hexagonal diamond Sn in P63/mmc, -0.5% biaxial strain in the (0001) plane by WC → frequency of the lowest Γ-point optical mode (negative values denote imaginary frequencies) 26.79 cm^-1
AgSn2Te3 in Immm, #71 by HSE03 → calculated band gap 0.00 eV
BaRh3Sn2 in P6/mmm, #191 by r²SCAN+SOC → formation energy -0.59 eV atom⁻¹
GeSe4Si3Ti4 in I-42m, #121 by DFT-PBEsol → density ρ 5.770 g/cm3, average distance from each atom to its closest neighbor 2.578 Å, a-axis lattice constant 4.935 Å, c lattice constant 15.70 Å, average distance from the Se site to its 4 nearest neighbors 2.641 Å
BeCs4Sb2 in R-3m, #166 by DFT-r2SCAN → CBM effective mass 0.33 m₀
GeO4Rh in Cmmm, #65, +2% strain applied along the [010] axis by DFT-r2SCAN → maximum first-shell Rh–neighbour separation r_max 2.016 Å, mean transverse strain ε_trans -0.162 %
CdO6TeTi in P312, #149 by DFT-PBEsol → ε(0) 17.6
AgPt2Si in C2/m, #12, at the lattice parameters of RhPt2Si by DFT-r2SCAN → N(E) within ~0.2 eV of EF 0.255 states/eV per atom
AuC6Cu2Na3 in C2/m, #12 by DFT-r2SCAN → formation energy 0.19 eV atom⁻¹
Bi2LaY in R-3m, #166, -0.5% equibiaxial strain in (10-10) by MACE-MPA-0 (machine-learned potential) → frequency of the lowest Γ-point optical mode (negative values denote imaginary frequencies) 80.35 cm^-1
Pb2S2SeSn2Te in Cm, #8 by EV93 (remark: doubtful) → orientationally averaged effective hole mass (harmonic average) 0.132 m₀
HfNiCuAl in F-43m by MACE-MPA-0 (machine-learned potential) → aggregate compressional wave velocity VP 4.800 km s⁻¹, transverse sound velocity vt of the polycrystalline aggregate 2.294 km s⁻¹, θD from elastic constants 315.1 K
AsGa2Sb in P-4m2, #115, +2.25% equibiaxial strain in (001) by DFT-r2SCAN → average volume per atom 26.3 A^3/atom
AsBr2Cl4K2Na in I4/mmm, #139 by PET-MAD-S 1.6 (machine-learned potential) → formation energy -1.56 eV atom⁻¹
MgNiP in P4/nmm, #129 by PET-OMat-S (machine-learned potential) → G_VRH 50.52 GPa, Young's modulus E in the Hill approximation 130.8 GPa, second-order elastic constant C11 166.0 GPa, second-order elastic constant C12 62.64 GPa, second-order elastic constant C13 80.28 GPa, second-order elastic constant C33 180.2 GPa
As2In5N3 in R-3m, #166 by DFT-PBEsol → frequency of the lowest Γ-point optical mode (negative values denote imaginary frequencies) 47.47 cm^-1